DFT results

formula & case & theory & remark & core-level Hf 4f7/2 binding energy (from the vacuum level of the adsorbate-free surface, calibrated to one measured line) [eV] \\
\hline
(-111)-oriented monoclinic HfO2 after surface hydroxylation (2.3 × 10¹⁴ terminal and 2.3 × 10¹⁴ bridging OH groups/cm²) & surface Hf atom (bonded to 6 O, and to F of the adsorbate; 1.8 Å below the adsorbate-free surface's top heavy atom; one of 2 alike) beside intact adsorbed TiF4, θ = 0.76 nm⁻² & PBEsol ΔSCF on r²SCAN+rVV10 geometries & its lab check passed, but had no case like this; its calibration, in a metal, may not carry over; less sure for a transition metal in a compound & 21.16 \\